First-principles data

Q: What does PBEsol give for Cd incorporated on the Al sublattice (next to 2 Co, 2 Ni and 4 Pt) in Al6Ni2Pt3Co [C2/m, No. 12] (1 of 12 replaced) (remark: not the ground state)?
A: The density of states within about 0.4 eV of the Fermi level is 0.438 states/eV per atom, the spin polarisation near the Fermi level is -9.45 %, the net spin moment of the cell is 1.823 μB and the largest spin moment on one atom is 0.833 μB.

Q: What does HISS give for Zn incorporated on the Pd sublattice in Cu4PdEr [F-43m, No. 216] (1 of 4 replaced) (remark: doubtful: the cells may be in different spin or electronic states, so their differences needn't come from the stated change)?
A: The density of states within about 0.4 eV of the Fermi level is 0.355 states/eV per atom, the spin polarisation near the Fermi level is 1.32 %, the net spin moment of the cell is 12.61 μB and the largest spin moment on one atom is 3.043 μB.

Task: estimate the r2SCAN result for Al8CoHf2 [Cmmm, No. 65].
Answer: density of states within about 0.4 eV of the Fermi level 0.342 states/eV per atom

Task: estimate the PBEsol result for Zn incorporated on the Ag sublattice (site 1 of 2) in In6Ag6Ca [C2/m, No. 12] (1 of 12 replaced).
Answer: density of states within about 0.4 eV of the Fermi level 0.326 states/eV per atom

Q: What does r2SCAN give for Ga incorporated on the In sublattice (site 1 of 2) in In3Sr9O2 [P-3, No. 147] (1 of 9 replaced)?
A: The density of states within about 0.4 eV of the Fermi level is 0.781 states/eV per atom.

Task: estimate the HSE06 result for I substituting for Te in Y5Ni2Te [Fmmm] (1 in 4).
Answer: density of states within about 0.4 eV of the Fermi level 0.699 states/eV per atom

Task: estimate the HSE06 result for Ga incorporated on the Co sublattice (site 2 of 2) in C14 Co2Ta (Ga doping level: 12.5%).
Answer: density of states within about 0.4 eV of the Fermi level 0.439 states/eV per atom, spin polarisation near the Fermi level 16.28 %, net spin moment of the cell 15.9 μB and largest spin moment on one atom 2.228 μB

Q: What does HSEsol give for Mo2Ru3Co3 [P-6m2]?
A: The density of states within about 0.4 eV of the Fermi level is 0.485 states/eV per atom.